Simulation summary

DFT-HSE06 gives the (101̄0) face of CuHo₃SiS₇ (P6₃, no. 173) (outermost layer S, subsurface S and Ho, from the bulk band edges) (remark: 4f levels left out) an electron affinity of 3.6 eV.

DFT-HSE06 predicts that the (101) face of AgCuAl₂Te₄ (silver copper aluminum telluride) (I4̄, no. 82) (outermost layer Ag, subsurface Te, from the bulk band edges) has an electron affinity of 3.3 eV.

DFT-HSE06 gives the (110) surface of CuAlTeS (I212121) (ending in CuAlTe2 over CuAlS2, from the bulk band edges) an electron affinity of 4.1 eV.

DFT-r2SCAN gives the (001) face of γ-B (outermost layer B, subsurface B and 3 B, from the bulk band edges) an electron affinity of 3.3 eV.

DFT-HSE06 gives the (110) face of roquesite (InCuS₂) (outermost layer S, subsurface CuIn, from the bulk band edges) an electron affinity of 4.6 eV. As measured, InCuS2 (chalcopyrite, I-42d) has an electron affinity of 4.04 eV.

DFT-HSE06 predicts that the (101̄0) face of Na₁₄Mn₂O₉ (sodium manganese oxide) (P3̄, no. 147) (outermost layer Na₂O, subsurface Na₂O and Na₂O, from the bulk band edges) has an electron affinity of 0.9 eV.

DFT-r2SCAN gives the (001) face of Gd₂CuS₂O₁₄Te₂ (P1̄, no. 2) (outermost layer Gd, subsurface O, from the bulk band edges) an electron affinity of 4.8 eV.

DFT-HSE06 predicts that the (112̄0) face of double perovskite MgLa₂GeO₆ (outermost layer O, subsurface O and O, from the bulk band edges) has an electron affinity of 1.4 eV.

r2SCAN+rVV10 predicts that the (110) surface of SrHgGeSe4 (Ama2) (ending in 2 Se over 2 Se and Hg, from the bulk band edges) has an electron affinity of 4.2 eV.

DFT-HSE06 predicts that the (001) face of LiSiB₆ (Cmce, no. 64) (outermost layer LiB₂, subsurface B, from the bulk band edges) has an electron affinity of 3.4 eV.

DFT-r2SCAN gives the (100) face of Sr₂Bi₂O₅ (strontium bismuth oxide) (Pnma, no. 62) (outermost layer O, subsurface Bi, from the bulk band edges) an electron affinity of 2.5 eV.

DFT-HSE06 gives the (010) face of In₇Cr₉S₂₄ (indium chromium sulfide) (Cm, no. 8) (outermost layer In, subsurface 2 S, InCr₂S₄, 2 S, Cr and CrS, from the bulk band edges) an electron affinity of 4.6 eV.

DFT-r2SCAN predicts that the (101̄) face of NbMn₂P₁₂ (niobium manganese phosphide) (C2/c, no. 15) (outermost layer P, subsurface 3 P, from the bulk band edges) has an electron affinity of 5.1 eV.

r2SCAN+U+rVV10 predicts that the (110) face of Cs₃CoCl₅ (cesium cobalt chloride) (I4/mcm, no. 140) (outermost layer a half-occupied layer of Cs₂Cl₂, subsurface Cs, from the bulk band edges) has an electron affinity of 2.7 eV.

r2SCAN+U gives the (010) face of Co₃Se₄O₁₀Cl₂ (C2/m, no. 12) (outermost layer 3 O, subsurface Co, from the bulk band edges) an electron affinity of 3.6 eV.

DFT-r2SCAN predicts that the (010) face of AlSiP₃ (Pnma, no. 62) (outermost layer a half-occupied layer of P, subsurface SiP, from the bulk band edges) has an electron affinity of 4.7 eV.